First-principles data

With r2SCAN+rVV10 (on a learned potential's structures, which DFT didn't relax again where its forces were small, with any size correction from that potential's own relaxations), we obtain for I6 Sn1 V2 (P-31m) a migration barrier for I by vacancies along the easiest path of 0.87 eV.